Simulation summary

At the LAK on r2SCAN geometries level, an O atom (neighbours Ga at 1.85 Å (which has 5 O), Ga at 1.87 Å (4 O), Ga at 1.91 Å (3 O); 5.02 Å from the defect) at an O vacancy holding one H (charge 0; as H on metal; the missing O was bonded to 3 Ga; nearest metals Ga at 1.9 Å, Ga at 2.1 Å, Ga at 2.1 Å, Ga at 3.1 Å and Ga at 3.6 Å) in amorphous Ga₂O₃ (remark: a learned potential made the glass; this form is never the stable one in HSE06) shows a s-projected atomic spin population (PAW sphere) of 0.012 electrons and a p-electron spin moment of the atom within its PAW sphere of 0.053 electrons. At the DFT-r2SCAN level, an H atom (no metal; nearest O at 2.44 and 2.65 Å; H at 0.748 Å) at an O vacancy with two H 2.4 and 2.7 Å away (charge +1; as H2; the missing O was bonded to 1 In, 1 Ga and 1 Zn; the metals nearest to the vacant site are Ga at 2.0 Å, Zn at 2.0 Å, In at 2.9 Å, Ga at 3.1 Å and Ga at 3.2 Å) in In-Ga-Zn oxide (amorphous, 1:2:1 metal atomic ratio) (remark: a learned potential made the glass; this form is never the stable one in HSE06) shows a s-projected atomic spin population (PAW sphere) of 0.011 electrons. According to DFT-r2SCAN, a Zn atom (neighbours O at 1.98, 1.99 and 2.04 Å; H at 1.72 Å; nearest metal Zn at 2.95 Å; 1.72 Å from the defect) at an O vacancy holding one H (charge 0; as H on metal; the missing O was bonded to 1 In, 1 Ga and 2 Zn; nearest metals Ga at 1.6 Å, In at 2.0 Å, Zn at 2.6 Å, Zn at 2.7 Å and Zn at 2.7 Å) in In-Ga-Zn oxide (amorphous, 5:1:6 metal atomic ratio) (remark: a learned potential made the glass; it may ionize in a larger cell; this form is never the stable one in HSE06) has a s-projected atomic spin population (PAW sphere) of 0.007 electrons, a p-electron spin moment of the atom within its PAW sphere of 0.010 electrons and a d-projected spin population within the atomic PAW sphere of 0.005 electrons. At the DFT-r2SCAN level, an In atom (neighbours O at 2.09, 2.10, 2.23 and 2.31 Å; nearest metal In at 3.10 Å; 1.72 Å from the defect) with the most spin in its sphere at an O vacancy holding one H (charge 0; as H on metal; the missing O was bonded to 2 In and 1 Ga; nearest metals In at 1.7 Å, In at 2.1 Å, Ga at 2.9 Å, Zn at 3.0 Å and Ga at 3.1 Å) in a-InGaZnO₄ at a low density of 5.53 g/cm³ (remark: a learned potential made the glass; it may ionize in a larger cell; this form is never the stable one in HSE06) shows a s-projected atomic spin population (PAW sphere) of 0.140 electrons, a p-electron spin moment of the atom within its PAW sphere of 0.087 electrons and a d-projected spin population within the atomic PAW sphere of 0.005 electrons. According to DFT-r2SCAN, an O atom (neighbours Ga at 1.87 Å (which has 4 O), Ga at 1.91 Å (4 O), Zn at 1.94 Å (4 O); 2.72 Å from the defect) at an O vacancy holding one H (charge 0; as H on metal; the missing O was bonded to 2 Ga and 1 Zn; nearest metals Ga at 1.6 Å, Zn at 1.8 Å, Ga at 3.0 Å, Zn at 3.3 Å and Ga at 3.4 Å) in amorphous Ga-Zn oxide (Ga:Zn = 2:1) (remark: a learned potential made the glass; this form is never the stable one in HSE06) has a s-projected atomic spin population (PAW sphere) of 0.013 electrons and a p-electron spin moment of the atom within its PAW sphere of 0.071 electrons. According to LAK on r2SCAN geometries, an H atom (neighbours In at 1.82 Å (which has 4 O), In at 2.01 Å (5 O); nearest O at 2.74 and 2.82 Å) at an O vacancy holding one H (charge 0; as H on metal; the missing O was bonded to 3 In; nearest metals In at 2.1 Å, In at 2.2 Å, In at 2.8 Å, In at 2.9 Å and In at 3.5 Å) in amorphous ternary oxide containing indium and zinc in a mole ratio of 2 to 1 (remark: a learned potential made the glass; the structure isn't a minimum in HSE06; this form is never the stable one in HSE06) has a s-projected atomic spin population (PAW sphere) of 0.008 electrons. At the LAK on r2SCAN geometries level, an O atom (neighbours Ga at 1.87 Å (which has 4 O), Ga at 1.91 Å (3 O), In at 2.24 Å (6 O); 5.46 Å from the defect) at an O vacancy holding one H (charge 0; as H on metal; the missing O was bonded to 1 In, 2 Ga and 1 Zn; nearest metals Ga at 1.8 Å, Ga at 2.2 Å, In at 2.4 Å, Zn at 2.9 Å and Ga at 3.6 Å) in In-Ga-Zn oxide (amorphous, 2:3:1 metal atomic ratio) (remark: a learned potential made the glass; it may ionize in a larger cell; this form is never the stable one in HSE06) shows a s-projected atomic spin population (PAW sphere) of 0.009 electrons and a p-electron spin moment of the atom within its PAW sphere of 0.042 electrons. At the LAK on r2SCAN geometries level, an O atom (neighbours Ga at 1.86 Å (which has 5 O), Ga at 1.87 Å (3 O), Ga at 1.87 Å (4 O); 2.99 Å from the defect) at an O vacancy with one H 2.3 Å away (charge 0; as H on metal; the missing O was bonded to 3 Ga; the metals nearest to the vacant site are Ga at 1.8 Å, Ga at 2.0 Å, Ga at 2.2 Å, Ga at 3.1 Å and Zn at 3.4 Å) in amorphous ternary oxide containing gallium and zinc in a mole ratio of 5 to 1 (remark: a learned potential made the glass; this form is never the stable one in HSE06) shows a s-projected atomic spin population (PAW sphere) of 0.006 electrons and a p-electron spin moment of the atom within its PAW sphere of 0.039 electrons.